Si(001) surface after adding 1 B, 2 P and 2 H and removing 2 Si (configuration 20474e); DFT (r2SCAN); energy from the start -0.44 eV
SiO2: α-quartz with 1 B added, and 1 O and 1 Si removed, in charge state −1, structure c30c66; PBEsol; energy from the start -1.02 eV